Within BEEF-vdW, a (0001) slab of La2Pt6Zn [P-3m1] (d_slab = 12.1 Å) is found to have a mean density of states in a window of roughly ±0.2 eV centred on E_F of 0.256 states/eV per atom.
Within MACE-MPA-0 (machine-learned potential), the neutral aluminum vacancy (site 1 of 4) in Al7P2As5 [I-4m2] (70-atom host supercell, chemical potentials taken from the elemental phases) is found to have an E_f of 3.5 eV.
Within HSE06, Ta2MoN3 [P-6m2] (remark: doubtful: it includes the strain energy of another functional's geometry) is found to have a ΔH_f of -0.9 eV per atom.
Within r2SCAN, scandium incorporated on the niobium sublattice in Nb2Zn3Ga [R-3m] (1 of 8 replaced) is found to have a ΔE_sub of -0.1 eV.